compound & space group & functional & result \\
\hline
orthorhombic Ca₃CrN₃ & Cmcm & r²SCAN & electron mass (along a) 0.54 m_e; electron mass (along c) 1.4 m_e; electron mass (along b) 1.7 m_e \\
La2CuS4 & P21/m & r²SCAN & colour CIELAB (L*) 57; colour CIELAB (a*) -3; colour CIELAB (b*) -2; colour CIELAB (C*) 4 \\